Calculated properties

clean anatase TiO2(101), surface Ti atom (bonded to 5 O, and to F of the adsorbate; 0.6 Å below the adsorbate-free surface's top heavy atom) beside reacted SiF4 (split into F3Si (on O and Ti) and F (on Ti)), coverage 0.86 per nm² / r2SCAN on r2SCAN+rVV10 geometries (remark: other products may be lower; less sure, as electrons probably drifted into a level that the hole pulls down) / Bader atomic charge q(Ti) in the core-hole final state, hole charge counted 2.17 e
aqueous ligand substitution [Zr(OH)4(H2O)2] + C3H7NO2 → [Zr(C3H7NO2)(OH)4(H2O)] + H2O, ligand, in any protonation state: β-alaninate / ωB97M-V/SMD//B3LYP-D4 with 12 explicit outer waters plus a DLPNO-CCSD(T) correction found without them (remark: not checked against measurements, and ωB97M-V/SMD's mean absolute error on binding constants is 2.5 log units) / log10(K_eq) at T = 25 °C 4.1
phosphorus diffusion along the (11-22)[1-100] symmetric tilt grain boundary in hexagonal close-packed ruthenium / GGA-PBEsol (remark: the same calculation in r2SCAN missed its lab check) / E_m of the substitutional P–Ru vacancy pair along [1-100] 2.00 eV / E_m of the substitutional P–Ru vacancy pair along [11-2-3] 1.81 eV / phosphorus interstitial or interstitialcy migration barrier in the [1-100] direction 3.04 eV / phosphorus interstitial or interstitialcy migration barrier in the [11-2-3] direction 2.47 eV
Pt_2 on clean Ge(100)-p(2×2) with buckled dimers, lowest form found, including any reaction with the surface / rev-vdW-DF2 (remark: the same calculation in r2SCAN+rVV10 missed its lab check; may include a change of the surface itself; an atom lies within the surface; it reacts with the surface, and a lower structure may well be missing) / −E_form per atom of the adsorbed cluster, relative to isolated adatoms (positive = stable) 0.01 eV / energy per atom relative to the bulk metal 0.01 eV
a single Mo adatom on Mo(110) with Ir in a quarter of its top layer / GGA-PBEsol (remark: not checked against measurements; the added element's arrangement is assumed) / surface exchange barrier 1.661 eV
amorphous oxide of In and Zn in the atomic ratio 2:1, In atom (neighbours O at 2.03, 2.10 and 2.14 Å; nearest metal In at 3.08 Å; 2.28 Å from the defect) with the most spin in its sphere at an O vacancy holding one H (charge 0; as H on metal; the missing O was bonded to 3 In; nearest metals In at 1.8 Å, In at 2.3 Å, In at 2.3 Å, Zn at 3.1 Å and In at 3.5 Å) / LAK on r2SCAN geometries (remark: a learned potential made the glass; it may ionize in a larger cell; this form is never the stable one in HSE06) / l = 0 component of the spin population in the atom's PAW augmentation sphere 0.080 electrons / p contribution to the atom's net spin in its projector augmented-wave (PAW) sphere 0.072 electrons / on-site d spin population (PAW sphere) 0.003 electrons
a layer of atomic N on the Mo/Si-terminated tetragonal MoSi2(110) surface, 5.6 N atoms/nm² / rev-vdW-DF2 (remark: this method missed its lab check on pure metals) / integral adsorption energy per N atom relative to gaseous NH3 − 3/2 H2, negative if exothermic 0.00 eV
gaseous MoEtCl, name: chloro(ethyl)molybdenum / binary-encounter-Bethe (BEB) theory on G0W0 levels//ωB97X-D3(BJ) (remark: not checked against measurements) / total electron-impact ionization cross section at 10 eV 0.594 Å² / total electron-impact ionization cross section at 12 eV 1.75 Å² / total electron-impact ionization cross section at 15 eV 4.08 Å² / total electron-impact ionization cross section at 20 eV 7.76 Å² / total electron-impact ionization cross section at 30 eV 12.5 Å² / total electron-impact ionization cross section at 50 eV 15.8 Å²
parallel MgCl2 homobilayer with the stacking sequence AbC BcA, sites lettered from the bottom, anions in capitals / DFT-LDA (remark: not checked against measurements) / VBM relative to the vacuum level above -8.282 eV / E_C − E_vac,top -2.434 eV
bare ZrN(100), etch step CH3F(g) → CH3 (on 1 Zr) + F (on 1 Zr) (CH3F breaking its C-F bond), 1.36 nm² cell / transition-state theory on RPBE//r2SCAN+rVV10 (remark: not checked against measurements) / log10 of the rate of passing over the activation barrier in s⁻¹ per available site, gas reactant at 1 Torr, 25 °C -3.9 / log10 of the rate of passing over the activation barrier in s⁻¹ per available site, gas reactant at 1 Torr, 250 °C -0.8 / log10 of the rate of passing over the activation barrier in s⁻¹ per available site, gas reactant at 1 Torr, 600 °C 1.1
wurtzite-structure AlN containing 12.5 at.% strontium and 12.5 at.% germanium relative to total cations, stress-free, one quasi-random Al36Sr6Ge6N48 cell, uniform polarization reversal through the layered hexagonal structure / DFT-LDA (remark: the same calculation in r2SCAN+rVV10 missed its lab check; real films switch at far lower fields) / intrinsic switching field from the maximum slope of the energy path, forward 37.1 MV/cm / backward-switching intrinsic E_c, from the steepest gradient of the energy–polarization path 34.9 MV/cm
Hf0.75Zr0.25O2 in the tetragonal P42/nmc structure with Ba replacing 6.25% of the cations, charge-balanced by vacancies on 3.12% of the O sites, stress-free, one quasi-random Hf23Zr7Ba2O62 cell / r2SCAN+rVV10 (remark: not checked against measurements; the tetragonal cell is distorted, and is tetragonal only on average) / bulk modulus (Voigt–Reuss–Hill average) 205 GPa / Hill shear modulus, G_H 78 GPa
layered hexagonal (held flat) GaN with Sr on 4.17% of the cation sites and Zr on 4.17% of the cation sites, stress-free, one quasi-random Ga44Sr2Zr2N48 cell / r2SCAN+rVV10 (remark: not checked against measurements) / ΔE relative to wurtzite 428.3 meV per formula unit
amorphous oxide of Ga and Zn in the atomic ratio 1:1, O atom (neighbours Ga at 1.83 Å (which has 4 O), Zn at 1.93 Å (4 O), Ga at 2.04 Å (5 O)), defect-free, quenched sample 7, 1 eV broadening, energy scale calibrated to ZnO's measured peak / LAK with a full core hole on r2SCAN geometries (remark: not checked against measurements; a learned potential made the glass) / σ_peak (O K-edge absorption, 1st of 2 peaks) 1.13 Mb / O K-edge absorption cross section at the 2nd of 2 peaks 0.61 Mb
AlN, Ge–vacancy complex (Ge(Al)–v(N)), charge +1, spin 1/2, about Cs symmetry / PBEsol on HSE06 geometries / total aluminum spin population 0.44 electrons / total germanium spin population 0.21 electrons / total nitrogen spin population 0.34 electrons
amorphous HfO2 with 6.7 OH per nm², adsorbed product of the step O-AlMe2* + H2O → O-AlMe(OH)* + CH4 (earlier: AlMe3 monomer binds at O-H and loses Me as CH4), coverage 0.84 per nm² / r2SCAN on r2SCAN+rVV10 geometries (remark: one small patch, and a learned potential made the glass; the product may have lower forms) / ΔVL on adsorption with respect to the adsorbate-free substrate 0.22 eV